compound & symmetry & system & theory & result \\
\hline
RhMoZrHf & No. 99 & - & HSE & D(E) averaged from about 0.4 eV below to about 0.4 eV above EF 0.629 states/eV per atom \\
Ni₁₂FeMn₃ & No. 65 & neutral H in an interstitial position (Hᵢ), periodic cell with 32 atoms & HISS & D(E) averaged from about 0.4 eV below to about 0.4 eV above EF 0.177 states/eV per atom; spin polarization around the Fermi energy -4.18 %; net spin magnetisation per cell 46.31 μB; maximum local spin moment 3.998 μB \\
Sc₃O & No. 167 & - & MACE-MPA-0 (machine-learned potential) & elastic stiffness coefficient c44 52.25 GPa; Poisson's ratio νH in the Hill approximation 0.263; longitudinal sound velocity vl (polycrystalline) 6.719 km s⁻¹; transverse acoustic velocity vT in polycrystalline form 3.811 km s⁻¹; ΘD (elastic) 483.4 K \\
SnPb₅S₄Se₂ & No. 164 & (101̄0) surface, 3.6 Å thin film & GGA-PBEsol & E_vac − E_VBM 4.3 eV \\
W2Si & Fddd & (010) surface, 8.4 Å film & r2SCAN+SOC & work function Φ 4.3 eV \\
IrTaSr & No. 129 & - & r²SCAN & lattice parameter along the a axis 4.522 Å; c-axis lattice parameter 7.542 Å \\
CdTe & P42/mnm & (110) surface, 8.4 Å film & PET-MAD-S 1.6 (machine-learned potential) & γ_surf 0.9 J/m² \\
Ni₅PtGeSi₅ & No. 6 & - & r²SCAN & lattice parameter along the a axis 5.649 Å; unit-cell parameter b 3.324 Å; c-axis lattice parameter 7.806 Å \\